{"formula": "Ag16Cu8OsO4(PO4)7", "sg": "P1", "case": "(100) surface", "xc": "r2SCAN", "remark": "may be polar", "specific surface energy [J m-2]": 0.50}